Compound, System, Method, Remark, "lg(r_net / s⁻¹) per site, competing pathways excluded, T = 150 °C", "lg(r_net / s⁻¹) per site, competing pathways excluded, T = 250 °C", "lg(r_net / s⁻¹) per site, competing pathways excluded, T = 350 °C"
OH-terminated amorphous SiO2 (4.1 OH nm⁻²), "reaction O-H* + Hf(MeCp)2Me(OMe) → O-Hf(MeCp)2Me* + MeOH (Hf(MeCp)2Me(OMe) = methoxo(methyl)bis(methylcyclopentadienyl)hafnium) at a full inhibitor layer of acetic acid (bound by AcOH + OH* → C2H3O2* + H2O; 3.4 per nm²), less one molecule per cell,, 1.45 nm² cell, gas at 10 Pa", transition-state theory on rev-vdW-DF2//r2SCAN+rVV10, not checked against measurements; one patch of a glass that a learned potential made; the slab has a lower form; with estimated vibrations, -4.0, -4.0, -4.0